First-principles data

Q: What does r²SCAN on HSE06 geometries give for the V<sub>Si</sub> defect in beta-Si<sub>3</sub>N<sub>4</sub> (charge -3, spin 1/2, about Cs symmetry, nucleus: N with 3 Si at 1.72 to 1.78 Å, 2.83 Å from the atom with the most spin)?
A: The ¹⁴N nuclear quadrupole coupling constant is -2.69 MHz and the N↑ − N↓ in the atom's Voronoi cell is 0.014 electrons.